DFT (LDA) gives Y-doped polar orthorhombic ZrO2 (Pca2₁) with Y on 6.25% of cation sites and charge-compensating vacancies on 1.56% of O sites ((001) film under -3% biaxial strain, one quasirandom Zr30Y2O63 supercell, lowest of the unconstrained polarization-reversal paths found, 32 f.u. reversed) (remark: not checked against measurements; the path passes a structure below both polar states) a polarization reversal barrier of 25.9 meV per formula unit.
HSE06 on r2SCAN geometries predicts that an O atom (bonded to 1 In and 3 Zn; 2.80 Å from the defect) at interstitial H (charge +1; as a hydroxyl; nearest metals Zn at 2.5 Å, Zn at 2.5 Å, Zn at 2.6 Å, Zn at 2.6 Å and Zn at 2.6 Å) in In-Zn-O in the amorphous phase (In:Zn at. ratio 1:3) (remark: such values missed their lab check; a learned potential made the glass; includes a lasting rearrangement of the glass; the sign means little, as η is near 1) has an oxygen-17 quadrupolar coupling C_Q of 1.85 MHz.
PBE0-D3(BJ) predicts that gaseous [Mg(OSiMe3)2]2 has a shortest Mg-O distance, centre to ligand of 1.796 angstrom, a maximum centre–ligand Mg–O bond distance of 1.943 angstrom, an IAO charge on the central Mg of 1.69 e, a Q_Bader of the central Mg of 1.75 e and a spacing between the two central atoms of 2.803 angstrom.
ωB97M-V//ωB97X-D3(BJ) gives the gas-phase dissociation ScCl2(OMe)⁻ → ScCl(OMe) + Cl⁻ (remark: not checked against measurements) an energy of dissociation at 0 K of 2.88 eV.
ωB97M-V//ωB97X-D3(BJ) predicts that gaseous AlH3(OH2) (name: aquatrihydridoaluminium) (remark: not checked against measurements) has a vertical IP of 10.23 eV and an AIE of 9.04 eV.
CCSD(T)//PBE0-D3(BJ) gives the gas-phase reaction AlMe2(NHMe) → AlHMe2 + HN=CH2 (remark: not checked against measurements) a ΔH(298 K) of reaction of 200.0 kJ/mol.
r2SCAN+rVV10 gives the reaction MoOCl4 → MoOCl3* + Cl* at a full inhibitor layer of pyridine (bound by pyridine → C5H4N* + ½ H2; 4.6 per nm²) on bare Mo(110) surface (lateral cell area: 1.54 nm²) (remark: not checked against measurements; a higher saddle may lie on the way; the top may be a constrained point on the way into the layer) a transition-state energy referenced to the reactants at infinite separation of -0.97 eV.
LAK + Boltzmann transport with a constant mean free path predicts that Ca4In2N [I41/amd, #141] (geometry optimized at the r²SCAN level) (remark: the same calculation in r2SCAN missed its lab check; so anisotropic that a polycrystal's value can lie far from the mean) has an apparent Hall density at T = 295 K based on the magnitude of the average RH of 0.477 ×10²² cm⁻³ and a Hall mobility per nm of mean free path at 295 K of 3.62 cm²/(V s).